{"formula": "BeSe₄Zn₃", "sg": "P4̄3m", "case": "-1.5% [001] uniaxial strain", "xc": "MS-B86bl", "electron effective mass [m_e]": 0.15}
{"formula": "Hf₃Te₈Ti", "case": "freestanding sheet", "xc": "r²SCAN", "calculated Eg [eV]": 0.00}